Simulation summary

- Ta6Co6Si (space group Cm): r²SCAN+DMFT at 600 K with a fixed double counting, paramagnetic charge gap of the paramagnetic DMFT solution 0.0 eV, ratio of the DMFT effective mass to the band mass 1.20, DMFT electronic specific heat coefficient per formula unit 36.4 mJ/(mol K²), max. local √⟨m_z²⟩ (DMFT) 1.45 μ_B, max. long-lived local moment mz (DMFT, PM phase) 0.20 μ_B
- MgAlAsTe (space group P3m1): r²SCAN+rVV10 mass density 4.29 g/cm3, energy relative to competing phases 189 meV per atom, atomization energy per atom 3.41 eV/atom
- Fe2Pd3CuAl6 (123) (space group Immm): r²SCAN electron work function 4.77 eV
- Ti3C (space group C2/m): r²SCAN magnetization M 0.00 μ_B/atom